AM05 predicts that a La-on-Nb substitution in hexagonal niobium sulfide Nb<sub>3</sub>S<sub>4</sub> (space group P6<sub>3</sub>/m, hexagonal) (16.7% La substitution) has an electronic DOS in a window of about ±0.4 eV centered on the Fermi energy of 0.450 states/eV per atom.
HISS gives a Cl-on-S substitution (site 1 of 4) in triclinic SnMoS<sub>2</sub>Se<sub>2</sub> (space group P1, triclinic) (on 1 of 12 sublattice sites) an electronic DOS in a window of about ±0.4 eV centered on the Fermi energy of 0.180 states/eV per atom.
r2SCAN+SOC predicts that a neutral Mo antisite on the vanadium site (next to 8 Mo and 6 V) in tetragonal V-Mo-Pd compound V<sub>3</sub>Mo<sub>2</sub>Pd (space group P4/mmm, tetragonal) (cell size N<sub>atoms</sub> = 24) has an electronic DOS in a window of about ±0.4 eV centered on the Fermi energy of 0.965 states/eV per atom.
r2SCAN+SOC predicts that a neutral missing As atom in tetragonal CaRhAsF (space group P4/nmm, tetragonal) (cell size N<sub>atoms</sub> = 32) has an electronic DOS in a window of about ±0.4 eV centered on the Fermi energy of 0.300 states/eV per atom.
optPBE-vdW gives a neutral vacancy (12-fold site) in cubic V (space group Pm-3n, cubic) (cell size N<sub>atoms</sub> = 32) an electronic DOS in a window of about ±0.4 eV centered on the Fermi energy of 1.485 states/eV per atom.
GGA-PBEsol gives Ca2AuCu (space group P4/mmm) an electronic DOS in a window of about ±0.4 eV centered on the Fermi energy of 0.632 states/eV per atom.
HSE predicts that a neutral Al antisite on the Hf site in Hf<sub>2</sub>AlN MAX phase (cell size N<sub>atoms</sub> = 32) has an electronic DOS in a window of about ±0.4 eV centered on the Fermi energy of 0.270 states/eV per atom.
GGA-PBEsol predicts that a Ta-on-Ga substitution in Cr<sub>2</sub>GaC MAX phase (on 1 of 8 sublattice sites) has an electronic DOS in a window of about ±0.4 eV centered on the Fermi energy of 0.841 states/eV per atom, a net spin magnetisation per cell of 0.044 μB and a maximum spin magnetic moment on a single atom of 0.262 μB.
LDA gives tetragonal Si<sub>4</sub>CGe<sub>3</sub> (space group P-4m2, tetragonal) an electronic DOS in a window of about ±0.4 eV centered on the Fermi energy of 0.087 states/eV per atom.
r²SCAN gives a neutral Fe antisite on the Co site in tetragonal titanium iron cobalt antimonide Ti<sub>2</sub>FeCoSb<sub>2</sub> (space group I-42d, tetragonal) (cell size N<sub>atoms</sub> = 24) (remark: doubtful) an electronic DOS in a window of about ±0.4 eV centered on the Fermi energy of 0.392 states/eV per atom, a spin polarisation in the vicinity of the Fermi level of -75.81 %, a net spin magnetisation per cell of 4.99 μB and a maximum spin magnetic moment on a single atom of 1.957 μB.
r²SCAN gives a neutral Sn antisite on the Bi site in rhombohedral Au-In-Sn-Bi compound Au<sub>2</sub>In<sub>2</sub>SnBi (space group R3m, rhombohedral) (cell size N<sub>atoms</sub> = 24) an electronic DOS in a window of about ±0.4 eV centered on the Fermi energy of 0.364 states/eV per atom.
r²SCAN predicts that a neutral missing O atom in rhombohedral lutetium lanthanum oxide LuLaO<sub>2</sub> (space group R-3m, rhombohedral) (cell size N<sub>atoms</sub> = 28) has an electronic DOS in a window of about ±0.4 eV centered on the Fermi energy of 0.247 states/eV per atom.
r2SCAN-L gives a neutral C antisite on the N site (site 4 of 5) in monoclinic Hf<sub>5</sub>TiCN<sub>5</sub> (space group Pm, monoclinic) (cell size N<sub>atoms</sub> = 24) an electronic DOS in a window of about ±0.4 eV centered on the Fermi energy of 0.296 states/eV per atom.
LDA gives a Gd-on-Ta substitution in 2H-TaS<sub>2</sub> (25% Gd substitution) an electronic DOS in a window of about ±0.4 eV centered on the Fermi energy of 0.775 states/eV per atom, a spin polarisation in the vicinity of the Fermi level of -2.73 %, a net spin magnetisation per cell of 7.241 μB and a maximum spin magnetic moment on a single atom of 7.201 μB.
r²SCAN predicts that a neutral missing Te atom (site 2 of 4) in monoclinic Ba<sub>2</sub>GeTe<sub>5</sub> (space group Cm, monoclinic) (cell size N<sub>atoms</sub> = 32) has an electronic DOS in a window of about ±0.4 eV centered on the Fermi energy of 0.113 states/eV per atom.
GGA-PBEsol predicts that tetragonal hafnium tungsten titanium oxide HfWTi<sub>2</sub>O<sub>8</sub> (space group P-4m2, tetragonal) has an electronic DOS in a window of about ±0.4 eV centered on the Fermi energy of 0.217 states/eV per atom.